{"compound": "Ag2MgSnS4", "space_group": "I-4, #82", "method": "r²SCAN", "m*_DOS (electrons) [m_0]": 0.21, "CB effective density of states at 300 K [cm^-3]": 2.5e+18, "splitting between the lowest and second-lowest conduction bands [eV]": 1.74, "effective hole mass [m_0]": 1.2, "hole density-of-states effective mass [m_0]": 1.4, "effective DOS N_v (T = 300 K) [cm^-3]": 4e+19}
{"compound": "LiTlCa2Cl6", "space_group": "R3", "method": "r2SCAN+rVV10", "m*_DOS (electrons) [m_0]": 1.1, "CB effective density of states at 300 K [cm^-3]": 2.8e+19, "splitting between the lowest and second-lowest conduction bands [eV]": 1.16, "effective hole mass [m_0]": 4.0, "hole density-of-states effective mass [m_0]": 6.9, "effective DOS N_v (T = 300 K) [cm^-3]": 4.6e+20}
{"compound": "FeC6N6H4", "space_group": "P21/c", "method": "r2SCAN+rVV10", "m*_DOS (electrons) [m_0]": 8.7, "CB effective density of states at 300 K [cm^-3]": 6.5e+20, "splitting between the lowest and second-lowest conduction bands [eV]": 0.00, "effective hole mass [m_0]": 7.2, "hole density-of-states effective mass [m_0]": 12, "effective DOS N_v (T = 300 K) [cm^-3]": 1.1e+21}
{"compound": "Tl2MnTe2", "space_group": "Ibam, #72", "method": "r2SCAN+rVV10", "m*_DOS (electrons) [m_0]": 1.2, "CB effective density of states at 300 K [cm^-3]": 3.3e+19, "separation between the lowest conduction band and the next one of the same spin [eV]": 0.03, "effective hole mass [m_0]": 0.85, "hole density-of-states effective mass [m_0]": 1.5, "effective DOS N_v (T = 300 K) [cm^-3]": 4.7e+19}
{"compound": "Nd2S3", "space_group": "Pnma, #62", "method": "r²SCAN", "m*_DOS (electrons) [m_0]": 0.40, "CB effective density of states at 300 K [cm^-3]": 6.4e+18, "splitting between the lowest and second-lowest conduction bands [eV]": 0.59, "effective hole mass [m_0]": 0.87, "hole density-of-states effective mass [m_0]": 2.4, "effective DOS N_v (T = 300 K) [cm^-3]": 9.3e+19}
{"compound": "ErTmW2N6", "space_group": "C2/c, #15", "method": "r²SCAN", "m*_DOS (electrons) [m_0]": 3.7, "CB effective density of states at 300 K [cm^-3]": 1.8e+20, "splitting between the lowest and second-lowest conduction bands [eV]": 0.00, "effective hole mass [m_0]": 1.1, "hole density-of-states effective mass [m_0]": 1.7, "effective DOS N_v (T = 300 K) [cm^-3]": 5.7e+19}
{"compound": "Cs3LaSm2Te6", "space_group": "C2/m", "method": "r2SCAN+rVV10", "m*_DOS (electrons) [m_0]": 1.2, "CB effective density of states at 300 K [cm^-3]": 3.5e+19, "splitting between the lowest and second-lowest conduction bands [eV]": 0.27, "effective hole mass [m_0]": 0.65, "hole density-of-states effective mass [m_0]": 1.2, "effective DOS N_v (T = 300 K) [cm^-3]": 3.4e+19}
{"compound": "Na3In3TeS8", "space_group": "R-3m, #166", "method": "r²SCAN", "m*_DOS (electrons) [m_0]": 0.76, "CB effective density of states at 300 K [cm^-3]": 1.7e+19, "splitting between the lowest and second-lowest conduction bands [eV]": 0.00, "effective hole mass [m_0]": 1.3, "hole density-of-states effective mass [m_0]": 4.9, "effective DOS N_v (T = 300 K) [cm^-3]": 2.7e+20}
{"compound": "NaLiSr2Br6", "space_group": "R3, #146", "method": "r2SCAN+rVV10", "m*_DOS (electrons) [m_0]": 0.35, "CB effective density of states at 300 K [cm^-3]": 5.2e+18, "splitting between the lowest and second-lowest conduction bands [eV]": 1.26, "effective hole mass [m_0]": 3.9, "hole density-of-states effective mass [m_0]": 3.8, "effective DOS N_v (T = 300 K) [cm^-3]": 1.9e+20}
{"compound": "Y5AgSe8", "space_group": "F-43m, #216", "method": "r2SCAN+rVV10", "m*_DOS (electrons) [m_0]": 1.1, "CB effective density of states at 300 K [cm^-3]": 2.7e+19, "splitting between the lowest and second-lowest conduction bands [eV]": 0.00, "effective hole mass [m_0]": 1.6, "hole density-of-states effective mass [m_0]": 4.5, "effective DOS N_v (T = 300 K) [cm^-3]": 2.4e+20}
{"compound": "Li2CrCl4", "space_group": "C2/c, #15", "method": "r2SCAN+U", "m*_DOS (electrons) [m_0]": 4.2, "CB effective density of states at 300 K [cm^-3]": 2.2e+20, "separation between the lowest conduction band and the next one of the same spin [eV]": 2.05, "effective hole mass [m_0]": 8.1, "hole density-of-states effective mass [m_0]": 7.4, "effective DOS N_v (T = 300 K) [cm^-3]": 5.1e+20}
{"compound": "SrRhTeO6", "space_group": "P-31c, #163", "method": "r²SCAN", "m*_DOS (electrons) [m_0]": 3.1, "CB effective density of states at 300 K [cm^-3]": 1.4e+20, "separation between the lowest conduction band and the next one of the same spin [eV]": 0.00, "absolute energy difference between the majority- and minority-spin conduction band edges [eV]": 2.08, "effective hole mass [m_0]": 5.0, "hole density-of-states effective mass [m_0]": 3.3}
{"compound": "C14H10Cl2N2", "space_group": "P21/c, #14", "method": "r2SCAN+rVV10", "m*_DOS (electrons) [m_0]": 6.6, "CB effective density of states at 300 K [cm^-3]": 4.2e+20, "splitting between the lowest and second-lowest conduction bands [eV]": 0.00, "effective hole mass [m_0]": 7.6, "hole density-of-states effective mass [m_0]": 5.8, "effective DOS N_v (T = 300 K) [cm^-3]": 3.5e+20}
{"compound": "Na2MoTe4O12", "space_group": "C2/c, #15", "method": "r²SCAN", "m*_DOS (electrons) [m_0]": 5.2, "CB effective density of states at 300 K [cm^-3]": 3e+20, "splitting between the lowest and second-lowest conduction bands [eV]": 0.00, "effective hole mass [m_0]": 3.1, "hole density-of-states effective mass [m_0]": 5.9, "effective DOS N_v (T = 300 K) [cm^-3]": 3.6e+20}
{"compound": "NaNbS2", "space_group": "P63/mmc, #194", "method": "r²SCAN", "m*_DOS (electrons) [m_0]": 2.2, "CB effective density of states at 300 K [cm^-3]": 8e+19, "splitting between the lowest and second-lowest conduction bands [eV]": 0.56, "effective hole mass [m_0]": 0.66, "hole density-of-states effective mass [m_0]": 0.66, "effective DOS N_v (T = 300 K) [cm^-3]": 1.3e+19}
{"compound": "FrLi2As", "space_group": "Pmmn, #59", "method": "r2SCAN+rVV10", "m*_DOS (electrons) [m_0]": 0.20, "CB effective density of states at 300 K [cm^-3]": 2.2e+18, "splitting between the lowest and second-lowest conduction bands [eV]": 0.77, "effective hole mass [m_0]": 0.62, "hole density-of-states effective mass [m_0]": 1.7, "effective DOS N_v (T = 300 K) [cm^-3]": 5.8e+19}
{"compound": "ZnScMo3O8", "space_group": "Cc, #9", "method": "r2SCAN+U", "m*_DOS (electrons) [m_0]": 7.0, "CB effective density of states at 300 K [cm^-3]": 4.6e+20, "separation between the lowest conduction band and the next one of the same spin [eV]": 0.00, "effective hole mass [m_0]": 6.5, "hole density-of-states effective mass [m_0]": 11, "effective DOS N_v (T = 300 K) [cm^-3]": 8.9e+20}
{"compound": "C9H12N4O", "space_group": "P21, #4", "method": "r2SCAN+rVV10", "m*_DOS (electrons) [m_0]": 11, "CB effective density of states at 300 K [cm^-3]": 8.9e+20, "splitting between the lowest and second-lowest conduction bands [eV]": 0.00, "effective hole mass [m_0]": 4.2, "hole density-of-states effective mass [m_0]": 12, "effective DOS N_v (T = 300 K) [cm^-3]": 1e+21}
{"compound": "Na3Nd2YTe6", "space_group": "C2/m, #12", "method": "r2SCAN+rVV10", "m*_DOS (electrons) [m_0]": 1.2, "CB effective density of states at 300 K [cm^-3]": 3.3e+19, "splitting between the lowest and second-lowest conduction bands [eV]": 0.26, "effective hole mass [m_0]": 0.59, "hole density-of-states effective mass [m_0]": 1.1, "effective DOS N_v (T = 300 K) [cm^-3]": 3e+19}
{"compound": "ZnTiF6·6H2O", "space_group": "R-3, #148", "method": "r2SCAN+rVV10", "m*_DOS (electrons) [m_0]": 36, "CB effective density of states at 300 K [cm^-3]": 5.3e+21, "splitting between the lowest and second-lowest conduction bands [eV]": 0.01, "effective hole mass [m_0]": 9.3, "hole density-of-states effective mass [m_0]": 17, "effective DOS N_v (T = 300 K) [cm^-3]": 1.7e+21}
{"compound": "K2Tl2CdF6", "space_group": "C2/m, #12", "method": "r²SCAN", "m*_DOS (electrons) [m_0]": 1.0, "CB effective density of states at 300 K [cm^-3]": 2.5e+19, "splitting between the lowest and second-lowest conduction bands [eV]": 0.52, "effective hole mass [m_0]": 2.1, "hole density-of-states effective mass [m_0]": 2.6, "effective DOS N_v (T = 300 K) [cm^-3]": 1e+20}
{"compound": "BaPr2CuO5", "space_group": "P4/mbm, #127", "method": "r²SCAN", "m*_DOS (electrons) [m_0]": 11, "CB effective density of states at 300 K [cm^-3]": 9.1e+20, "separation between the lowest conduction band and the next one of the same spin [eV]": 0.00, "absolute energy difference between the majority- and minority-spin conduction band edges [eV]": 0.78, "effective hole mass [m_0]": 6.5, "hole density-of-states effective mass [m_0]": 8.6}
{"compound": "SOCl2", "space_group": "P21/c, #14", "method": "r2SCAN+rVV10", "m*_DOS (electrons) [m_0]": 9.7, "CB effective density of states at 300 K [cm^-3]": 7.6e+20, "splitting between the lowest and second-lowest conduction bands [eV]": 0.00, "effective hole mass [m_0]": 11, "hole density-of-states effective mass [m_0]": 21, "effective DOS N_v (T = 300 K) [cm^-3]": 2.4e+21}
{"compound": "RbAg2Be2F7", "space_group": "R32, #155", "method": "r²SCAN", "m*_DOS (electrons) [m_0]": 0.95, "CB effective density of states at 300 K [cm^-3]": 2.3e+19, "splitting between the lowest and second-lowest conduction bands [eV]": 3.91, "effective hole mass [m_0]": 31, "hole density-of-states effective mass [m_0]": 31, "effective DOS N_v (T = 300 K) [cm^-3]": 4.3e+21}
{"compound": "K7NbAs4", "space_group": "Pmn21", "method": "r2SCAN+rVV10", "m*_DOS (electrons) [m_0]": 7.2, "CB effective density of states at 300 K [cm^-3]": 4.8e+20, "splitting between the lowest and second-lowest conduction bands [eV]": 0.00, "effective hole mass [m_0]": 6.0, "hole density-of-states effective mass [m_0]": 8.8, "effective DOS N_v (T = 300 K) [cm^-3]": 6.5e+20}
{"compound": "RaHf(AsO4)2", "space_group": "C2/m, #12", "method": "r²SCAN", "m*_DOS (electrons) [m_0]": 0.47, "CB effective density of states at 300 K [cm^-3]": 8.1e+18, "splitting between the lowest and second-lowest conduction bands [eV]": 0.88, "effective hole mass [m_0]": 3.4, "hole density-of-states effective mass [m_0]": 6.9, "effective DOS N_v (T = 300 K) [cm^-3]": 4.5e+20}
{"compound": "YBiSn2O7", "space_group": "Imma", "method": "r²SCAN", "m*_DOS (electrons) [m_0]": 0.54, "CB effective density of states at 300 K [cm^-3]": 9.8e+18, "splitting between the lowest and second-lowest conduction bands [eV]": 1.16, "effective hole mass [m_0]": 1.4, "hole density-of-states effective mass [m_0]": 1.5, "effective DOS N_v (T = 300 K) [cm^-3]": 4.6e+19}
{"compound": "KB5O7(OH)2", "space_group": "P21/c", "method": "r²SCAN", "m*_DOS (electrons) [m_0]": 0.59, "CB effective density of states at 300 K [cm^-3]": 1.1e+19, "splitting between the lowest and second-lowest conduction bands [eV]": 0.87, "effective hole mass [m_0]": 7.6, "hole density-of-states effective mass [m_0]": 7.2, "effective DOS N_v (T = 300 K) [cm^-3]": 4.9e+20}
{"compound": "TlGdCu2F8", "space_group": "I422, #97", "method": "r²SCAN", "m*_DOS (electrons) [m_0]": 5.9, "CB effective density of states at 300 K [cm^-3]": 3.6e+20, "separation between the lowest conduction band and the next one of the same spin [eV]": 0.03, "absolute energy difference between the majority- and minority-spin conduction band edges [eV]": 3.07, "effective hole mass [m_0]": 8.5, "hole density-of-states effective mass [m_0]": 18}
{"compound": "KTmSnCl6", "space_group": "P312, #149", "method": "r2SCAN+rVV10", "m*_DOS (electrons) [m_0]": 2.4, "CB effective density of states at 300 K [cm^-3]": 9.3e+19, "splitting between the lowest and second-lowest conduction bands [eV]": 0.40, "effective hole mass [m_0]": 5.7, "hole density-of-states effective mass [m_0]": 7.2, "effective DOS N_v (T = 300 K) [cm^-3]": 4.9e+20}
{"compound": "CaAl12O19", "space_group": "P63/mmc, #194", "method": "r²SCAN", "m*_DOS (electrons) [m_0]": 0.45, "CB effective density of states at 300 K [cm^-3]": 7.6e+18, "splitting between the lowest and second-lowest conduction bands [eV]": 0.08, "effective hole mass [m_0]": 1.8, "hole density-of-states effective mass [m_0]": 2.6, "effective DOS N_v (T = 300 K) [cm^-3]": 1.1e+20}
{"compound": "La4Bi2O9", "space_group": "P1, #1", "method": "r²SCAN", "m*_DOS (electrons) [m_0]": 2.3, "CB effective density of states at 300 K [cm^-3]": 9e+19, "splitting between the lowest and second-lowest conduction bands [eV]": 0.28, "effective hole mass [m_0]": 4.0, "hole density-of-states effective mass [m_0]": 5.6, "effective DOS N_v (T = 300 K) [cm^-3]": 3.4e+20}